Within r2SCAN meta-GGA, In2PbS4 [Pnma] is found to have a B of 60.2 GPa. Within r2SCAN+rVV10, AuBaSbSe3 [P2_1/m] is found to have a B of 37.2 GPa. Within r2SCAN meta-GGA, SnPtTe [Pca2_1] is found to have a B of 106 GPa. Within r2SCAN+rVV10, BaAs2 [Pc] is found to have a B of 37.7 GPa. Cr7Ti6 [R-3m] was studied in r2SCAN meta-GGA, where its B equals 173 GPa. Within r2SCAN meta-GGA, TiZnSb2O6 [P1] is found to have a B of 51.7 GPa. Within r2SCAN meta-GGA, Mg2Ca3Ba2 [Cmmm] is found to have a B of 12.8 GPa. CaTi2O5 [Pbam] was studied in r2SCAN meta-GGA, where its B equals 137 GPa. Within r2SCAN meta-GGA, Sc3Ag2C [Cmmm] is found to have a B of 88.7 GPa. Ti4CaSr3O12 [C2] was studied in r2SCAN meta-GGA, where its B equals 165 GPa. Within r2SCAN meta-GGA, Nb5PbSe8 [C2/m] is found to have a B of 70.3 GPa. Li10B14O25Cl2 [F23] was studied in r2SCAN meta-GGA, where its B equals 107 GPa.